First-principles data

Within r2SCAN+rVV10//rev-vdW-DF2, the reaction Al(CH2CHCH2)(N(CH3)2)2* → Al(CH2CHCH2)(N(CH3)2)* + N(CH3)2* on Al-terminated Ni2Al3(10-11) (remark: this method puts whole depositions too far uphill) is found to have a reaction energy at infinite separation of the adsorbed species of -0.61 eV.

Within r2SCAN+rVV10, a heterostructure of monolayer GaS on polar monolayer CuGaP2Se6 (√3×√3 on 1×1 cells, rotated by 30°, the polar layer strained to fit, the polar layer's dipole towards GaS, which lies on its side with the Cu) (remark: not checked against measurements) is found to have a binding energy per area between adjacent layers of 16.86 meV/Å^2, a van der Waals gap (distance between facing atomic planes) of 3.260 angstrom, a ΔV (vacuum above minus vacuum below) of 0.309 V and an electron transfer to GaS from the polar layer of 2.18 ×10¹² cm⁻².

Within transition-state theory with Eckart tunneling on PBE0-D3(BJ)//ωB97X-D3(BJ), the gas-phase protolysis Rh(C2H4)2(acac) + N2H4 → Rh(NH2NH)(C2H4)2 + Hacac (Hacac: acetylacetone (enol), acac: acetylacetonate) (remark: the same calculation in ωB97M-V missed its lab check on rates; a lower saddle may exist; another path may be far faster) is found to have a log₁₀ of the rate coefficient in cm³ molecule⁻¹ s⁻¹ at 100 °C in the high-pressure limit of -26.8, a log₁₀ of the rate coefficient in cm³ molecule⁻¹ s⁻¹ at 200 °C in the high-pressure limit of -24.2, a log₁₀ of the rate coefficient in cm³ molecule⁻¹ s⁻¹ at 300 °C in the high-pressure limit of -22.4 and a log₁₀ of the rate coefficient in cm³ molecule⁻¹ s⁻¹ at 400 °C in the high-pressure limit of -21.2.

the reaction of H3O⁺(aq) with the InN model cluster In(OH)F(H2O)-NHIn(OH)2(H2O) that hydrolyzes the In–N bond (3 further explicit waters, etchant at 1 mol/L, hydrolysis) was studied in PBE0-D3(BJ)/SMD//B3LYP-D4 (remark: this method missed its lab check; the change with temperature is unreliable; the metal has fewer neighbors than in many solids, so may react far more easily than its film; the metal may hold too few waters; ωB97M-V's barriers on metals are below measured ones; forms with a further bridge, which can be much lower, were left out), where its log10 of the Eyring rate constant per bond (s⁻¹) at 80 °C and 1 M etchant equals 2.0 and its log10 of the Eyring rate constant per bond (s⁻¹) at 160 °C and 1 M etchant equals 3.8.